Formula	Space group	Functional	min. NN distance for W [Å]
WMoO6	P21/c	GGA-PBEsol	1.905